Fe$_{21}$O$_{23}$ (space group P1) by r2SCAN+U → bulk over shear modulus 2.47, longitudinal sound speed 6.68 km/s, transverse sound speed 3.42 km/s, mean sound speed 3.84 km/s, Debye temperature 522 K, minimum lattice thermal conductivity 1.6 W/(m K)
Pr$_5$Co$_2$B$_6$ (space group R$\bar{3}$m) by DFT-r2SCAN (remark: metallic, and in good metals electrons carry most of the heat) → bulk over shear modulus 1.40, longitudinal sound speed 5.02 km/s, transverse sound speed 3.04 km/s, mean sound speed 3.36 km/s, Debye temperature 391 K, minimum lattice thermal conductivity 0.94 W/(m K)
TiRu$_3$O$_8$ (space group Immm) by DFT-r2SCAN (remark: metallic, and in good metals electrons carry most of the heat) → bulk over shear modulus 2.50, longitudinal sound speed 7.89 km/s, transverse sound speed 4.03 km/s, mean sound speed 4.51 km/s, Debye temperature 612 K, minimum lattice thermal conductivity 1.8 W/(m K)
La$_2$Rh$_5$As$_2$ (space group P4/mmm) by DFT-r2SCAN (remark: metallic, and in good metals electrons carry most of the heat) → bulk over shear modulus 2.36, longitudinal sound speed 4.51 km/s, transverse sound speed 2.35 km/s, mean sound speed 2.63 km/s, Debye temperature 296 K, minimum lattice thermal conductivity 0.74 W/(m K)
ScCoSi (space group Pnma) by DFT-r2SCAN (remark: metallic, and in good metals electrons carry most of the heat) → bulk over shear modulus 1.42, longitudinal sound speed 6.99 km/s, transverse sound speed 4.21 km/s, mean sound speed 4.66 km/s, Debye temperature 569 K, minimum lattice thermal conductivity 1.4 W/(m K)
Sr$_2$Pt$_4$Si$_3$Sb (space group P$\bar{4}$m2) by DFT-r2SCAN (remark: metallic, and in good metals electrons carry most of the heat) → bulk over shear modulus 3.27, longitudinal sound speed 4.15 km/s, transverse sound speed 1.93 km/s, mean sound speed 2.18 km/s, Debye temperature 240 K, minimum lattice thermal conductivity 0.61 W/(m K)
MnPt$_2$Sn$_4$ (space group R$\bar{3}$m) by DFT-r2SCAN (remark: metallic, and in good metals electrons carry most of the heat) → bulk over shear modulus 2.22, longitudinal sound speed 3.87 km/s, transverse sound speed 2.06 km/s, mean sound speed 2.30 km/s, Debye temperature 245 K, minimum lattice thermal conductivity 0.57 W/(m K)
CaAu$_2$SnGe (space group P4/nmm) by DFT-r2SCAN (remark: metallic, and in good metals electrons carry most of the heat) → bulk over shear modulus 4.03, longitudinal sound speed 3.33 km/s, transverse sound speed 1.44 km/s, mean sound speed 1.62 km/s, Debye temperature 172 K, minimum lattice thermal conductivity 0.44 W/(m K)